Computed values

compound  symmetry  case  functional  formation enthalpy [eV]
ordered Hg₀.₂Cd₀.₈Te  #82  neutral Hg vacancy defect, Hg-rich conditions  r2SCAN+rVV10  1.9
double perovskite barium indium niobate  -  neutral O vacancy defect, O-rich conditions  DFT (r2SCAN)  5.0
Al₆MnTa₆  #166  neutral Ta vacancy defect, Ta-rich conditions  DFT (r2SCAN)  2.7
Dy2CdS4  Fd-3m  neutral S vacancy, S-rich  r2SCAN+rVV10  3.9